Computed values

We ran harmonic transition-state theory on rev-vdW-DF2 on the reaction CH3C(O)2CHC(CH3)O* + O* → CH3C(O)2CHC(CH2)O* + OH* on Ru(10-11) (remark: this method missed its lab check on barriers; the barrier may be too low, as DFT didn't follow the whole path) and found that its lg(k_f/s⁻¹) at 200 °C, site-normalised, unit coverages is 0.7, its lg(k_f/s⁻¹) at 300 °C, site-normalised, unit coverages is 2.8, its lg(k_f/s⁻¹) at 400 °C, site-normalised, unit coverages is 4.3 and its log10 of the reverse rate constant in s⁻¹ at 300 °C, per site at unit coverages is 3.3. When the reaction SiHBr* → SiBr* + H* on Mo(321) is calculated with harmonic transition-state theory on rev-vdW-DF2 (remark: this method missed its lab check on barriers; the path may rise further; only an estimate, as no saddle converged), the log10 of the forward rate coefficient in s⁻¹ at 200 °C is 9.7, the log10 of the forward rate coefficient in s⁻¹ at 300 °C is 10.4, the log10 of the forward rate coefficient in s⁻¹ at 400 °C is 10.8 and the log10 of the reverse rate constant in s⁻¹ at 300 °C, per site at unit coverages is 13.1. When the reaction CH3C(O)O* → CH2C(O)O* + H* on Rh(211) is calculated with harmonic transition-state theory on r2SCAN+rVV10//rev-vdW-DF2 (remark: the same calculation in rev-vdW-DF2 missed its lab check on barriers; the slab's lower magnetic state isn't used), the log10 of the forward rate coefficient in s⁻¹ at 200 °C is 2.4, the log10 of the forward rate coefficient in s⁻¹ at 300 °C is 4.0, the log10 of the forward rate coefficient in s⁻¹ at 400 °C is 5.2 and the log10 of the reverse rate constant in s⁻¹ at 300 °C, per site at unit coverages is 5.6.